We ran r²SCAN on the Li interstitial in BaIn₂ [Imma] and found that its Li–host binding energy for a single guest atom is -0.89 eV, its voltage on addition of one Li atom is -0.89 V, its ΔV_rel(Li_i) is 27.8 Å^3 and its change in the cell's net magnetic moment due to a single lithium interstitial is 0.00 Bohr magnetons.